intermetallic RbKCdSn (space group Pmmn), gap: HSE06, wavelength: 589, thickness: 30 / r2SCAN with independent particles and HSE06's gap / spread in the absorption edge across light polarizations: 0.35 eV / absorption coefficient at 589 nm: 47.82 per μm / maximum theoretical power conversion efficiency (PCE) of a solar absorber layer 30 nm thick: 3.5 % / independent-particle electronic dielectric constant: 11.10
sodium lanthanum iron oxide (NaLa2FeO6) (space group P21/c) / r2SCAN+U with independent particles and r2SCAN+U's gap / spread in the absorption edge across light polarizations: 0.16 eV / independent-particle electronic dielectric constant: 6.45 / absorption coefficient at 589 nm: 11.23 per μm / maximum theoretical power conversion efficiency (PCE) of a solar absorber layer 50 nm thick: 15.8 %
LiAgMgGeTe4 (space group I-4), gap: HSE06, wavelength: 248, thickness: 500 / r2SCAN with independent particles and HSE06's gap / spread in the absorption edge across light polarizations: 0.05 eV / absorption coefficient at 248 nm: 78.64 per μm / maximum theoretical power conversion efficiency (PCE) of a solar absorber layer 500 nm thick: 23.7 % / independent-particle electronic dielectric constant: 7.25
Lu2ZnS4 (space group P63mc), gap: HSE06, wavelength: 400, thickness: 500 / r2SCAN with independent particles and HSE06's gap / spread in the absorption edge across light polarizations: 0.06 eV / absorption coefficient at 400 nm: 0.57 per μm / maximum theoretical power conversion efficiency (PCE) of a solar absorber layer 500 nm thick: 9.1 % / independent-particle electronic dielectric constant: 5.72
InS (space group P-3m1) / r2SCAN+rVV10 with independent particles and HSE06's gap / spread in the absorption edge across light polarizations: 1.32 eV / independent-particle electronic dielectric constant: 6.61 / maximum theoretical power conversion efficiency (PCE) of a solar absorber layer 500 nm thick: 26.3 % / absorption coefficient at 589 nm: 2.26 per μm
GeSe2 (space group P42/nmc) / r2SCAN with independent particles and HSE06's gap / spread in the absorption edge across light polarizations: 0.50 eV / independent-particle electronic dielectric constant: 7.57 / maximum theoretical power conversion efficiency (PCE) of a solar absorber layer 500 nm thick: 25.2 % / absorption coefficient at 589 nm: 3.82 per μm
barium cadmium telluride (Ba3CdTe5) (space group P63/m) / r2SCAN+rVV10 with independent particles and HSE06's gap / spread in the absorption edge across light polarizations: 0.22 eV / independent-particle electronic dielectric constant: 7.91 / maximum theoretical power conversion efficiency (PCE) of a solar absorber layer 500 nm thick: 12.7 % / absorption coefficient at 589 nm: 4.49 per μm
Ga5As5H5IBr4 (space group Cm) / r2SCAN+rVV10 with independent particles and HSE06's gap / spread in the absorption edge across light polarizations: 1.83 eV / independent-particle electronic dielectric constant: 5.73 / maximum theoretical power conversion efficiency (PCE) of a solar absorber layer 500 nm thick: 24.9 % / absorption coefficient at 589 nm: 4.08 per μm
GaGeSe (space group R-3m) / r2SCAN+D4 with independent particles and HSE06's gap / spread in the absorption edge across light polarizations: 1.09 eV / maximum theoretical power conversion efficiency (PCE) of a solar absorber layer 500 nm thick: 26.5 % / independent-particle electronic dielectric constant: 9.02 / absorption coefficient at 589 nm: 2.70 per μm
MnPdO4 (space group Fdd2), gap: HSE06, wavelength: 193, thickness: 500 / r2SCAN+U with independent particles and HSE06's gap / spread in the absorption edge across light polarizations: 0.00 eV / absorption coefficient at 193 nm: 152.40 per μm / maximum theoretical power conversion efficiency (PCE) of a solar absorber layer 500 nm thick: 19.5 % / independent-particle electronic dielectric constant: 9.91
MgZnGe3Te5 (space group R3m) / r2SCAN with independent particles and HSE06's gap / spread in the absorption edge across light polarizations: 0.09 eV / independent-particle electronic dielectric constant: 17.30 / maximum theoretical power conversion efficiency (PCE) of a solar absorber layer 30 nm thick: 24.7 % / absorption coefficient at 589 nm: 57.04 per μm
lanthanum tin sulfide (La2SnS5) (space group Pbam) / r2SCAN+rVV10 with independent particles and HSE06's gap / spread in the absorption edge across light polarizations: 0.44 eV / independent-particle electronic dielectric constant: 9.21 / maximum theoretical power conversion efficiency (PCE) of a solar absorber layer 500 nm thick: 15.5 % / absorption coefficient at 589 nm: 8.08 per μm
Na2FeRhO4 (space group P2/m), gap: HSE06, wavelength: 193, thickness: 500 / r2SCAN+U with independent particles and HSE06's gap / spread in the absorption edge across light polarizations: 1.04 eV / absorption coefficient at 193 nm: 88.45 per μm / maximum theoretical power conversion efficiency (PCE) of a solar absorber layer 500 nm thick: 12.6 % / independent-particle electronic dielectric constant: 4.73
YInSiO4 (space group Pnma) / r2SCAN with independent particles and HSE06's gap / spread in the absorption edge across light polarizations: 1.16 eV / independent-particle electronic dielectric constant: 4.68 / maximum theoretical power conversion efficiency (PCE) of a solar absorber layer 500 nm thick: 18.3 % / absorption coefficient at 589 nm: 0.00 per μm
Ti2O3 (space group Pbca) / r2SCAN+U with independent particles and r2SCAN+U's gap / spread in the absorption edge across light polarizations: 0.05 eV / independent-particle electronic dielectric constant: 6.84 / absorption coefficient at 589 nm: 22.17 per μm / maximum theoretical power conversion efficiency (PCE) of a solar absorber layer 30 nm thick: 16.4 % [measured: Ti2O3 (R-3c): electronic permittivity 27.7 (along c, IR reflectance oscillator fit)]
lutetium mercury sulfide (Lu2HgS4) (space group Fd-3m), gap: HSE06, wavelength: 589, thickness: 500 / r2SCAN with independent particles and HSE06's gap / spread in the absorption edge across light polarizations: 0.00 eV / absorption coefficient at 589 nm: 2.90 per μm / maximum theoretical power conversion efficiency (PCE) of a solar absorber layer 500 nm thick: 30.2 % / independent-particle electronic dielectric constant: 6.47